Computed values

ordered Sn₀.₃₇₅Si₀.₁₂₅Ge₀.₅ [P3m1, #156], -2.4% biaxial strain parallel to (112̄0)
functional: GFN1-xTB (tight binding)
E(ε) − E(0): 9.140 meV per atom
mean in-plane stress σ∥ (positive = tensile): -1.966 GPa

BaSrZrTiO6 [Pmm2], -0.75% uniaxial strain along [001]
functional: MACE-MPA-0 (machine-learned potential)
E(ε) − E(0): 0.328 meV per atom
uniaxial normal stress (compression negative): -1.013 GPa

ordered W₀.₅Mo₀.₅S₀.₅Se₁.₅ [Cm, #8], applied [010]–[100] shear of +5.4%
functional: PBE+D3(BJ)
E(ε) − E(0): 4.545 meV per atom
shearing stress: 1.377 GPa

Fe7CoNi6 [P4/mmm], +2.4% uniaxial strain along [001]
functional: MEAM (force field)
E(ε) − E(0): 4.563 meV per atom
uniaxial normal stress (compression negative): 5.367 GPa

Co₃NiSi₄ [R3, #146], +0.75% biaxial strain parallel to (0001)
functional: GFN1-xTB (tight binding)
E(ε) − E(0): 1.037 meV per atom
mean in-plane stress σ∥ (positive = tensile): 1.697 GPa

lead(II) oxide (PbO), freestanding sheet, under an in-plane biaxial strain of +2%
functional: SevenNet-0 (machine-learned potential)
E(ε) − E(0): 5.330 meV per atom
average in-plane stress σ2D (+ tensile, − compressive): 0.986 N/m

ordered MgSn₀.₅Si₀.₅O₃ [R3, #146], +3% equibiaxial strain in (0001), other strain components zero
functional: PBEsol+D3(BJ)
E(ε) − E(0): 25.79 meV per atom
mean in-plane stress σ∥ (positive = tensile): 13.26 GPa

Pt₂CuAl [P4/mmm, #123], +3% uniaxial deformation along [110]
functional: MACE-MPA-0 (machine-learned potential)
E(ε) − E(0): 7.745 meV per atom
uniaxial normal stress (compression negative): 5.432 GPa

TiCoCuAl [P4mm, #99], +1.6% equibiaxial strain in (001), other strain components zero
functional: PET-OMat-S (machine-learned potential)
E(ε) − E(0): 5.632 meV per atom
mean in-plane stress σ∥ (positive = tensile): 4.131 GPa

ordered Rb₀.₅K₀.₅AsF₆ [P1̄, #2], +1.6% equibiaxial strain in (001), other strain components zero
functional: DFT (PBEsol)
E(ε) − E(0): 0.764 meV per atom
mean in-plane stress σ∥ (positive = tensile): 0.479 GPa

ordered Hf₀.₂₅Zr₀.₂₅Ti₀.₅O₂ [Cm, #8], ε = -3% along [010], all other strain components zero
functional: r2SCAN meta-GGA
E(ε) − E(0): 10.90 meV per atom
uniaxial normal stress (compression negative): -8.783 GPa

ordered Mg₀.₅Cd₀.₅Co₂O₄ [F4̄3m, #216], +1.5% biaxial strain parallel to (110)
functional: DFT (PBE)
E(ε) − E(0): 3.967 meV per atom
mean in-plane stress σ∥ (positive = tensile): 4.320 GPa

ordered W₀.₅Mo₀.₅S₂, freestanding sheet, uniaxial strain of +1% parallel to the shortest primitive vector
functional: DFT (PBEsol)
E(ε) − E(0): 1.131 meV per atom
2D uniaxial stress σ (positive in tension): 1.352 N/m

ordered PbTe₀.₇₅Se₀.₂₅ [Pm3̄m, #221], ε = +2% along [110], all other strain components zero
functional: PET-MAD-S 1.6 (machine-learned potential)
E(ε) − E(0): 2.622 meV per atom
uniaxial normal stress (compression negative): 1.234 GPa

ScIn2GaO6 [R3], -0.75% biaxial strain in the (0001) plane
functional: DFT (PBEsol)
E(ε) − E(0): 1.562 meV per atom
mean in-plane stress σ∥ (positive = tensile): -2.641 GPa

MgZn₂O₃ [P3̄m1, #164], +4.5% equibiaxial strain in (0001), other strain components zero
functional: SevenNet-0 (machine-learned potential)
E(ε) − E(0): 46.78 meV per atom
mean in-plane stress σ∥ (positive = tensile): 15.61 GPa